Q: What does PBE give for a 2D slab of MgSnO$_{2}$ (remark: doubtful)?
A: The CBM depth below vacuum is 3.0 eV.

Q: What does HSE06 give for a 2D slab of HfSnS$_{2}$Se$_{2}$ (remark: doubtful)?
A: The CBM depth below vacuum is 6.1 eV.

Task: estimate the PBEsol result for a 2D slab of Zr$_{2}$HfS$_{6}$ (uniaxial strain of +3% in the sheet plane, transverse to the shortest primitive vector, no Poisson relaxation).
Answer: CBM depth below vacuum 5.3 eV

Q: What does HSE06 give for a 2D slab of SnPbO$_{2}$ (+0.75% uniaxial strain along the shortest lattice vector) (remark: doubtful)?
A: The CBM depth below vacuum is 3.0 eV.

Q: What does LDA give for a 2D slab of GeSe (lattice fixed to that of GeTe)?
A: The CBM depth below vacuum is 4.9 eV.

Q: What does TPSS give for a 2D slab of MoO$_{3}$ (biaxial strain ε$_{∥}$ = +1%)?
A: The CBM depth below vacuum is 6.7 eV.

Task: estimate the r²SCAN result for a 2D slab of ZnCdCl$_{4}$.
Answer: CBM depth below vacuum 3.6 eV

Q: What does PBEsol give for a 2D slab of ZrNCl (biaxial strain ε$_{∥}$ = -1.2%)?
A: The CBM depth below vacuum is 4.5 eV.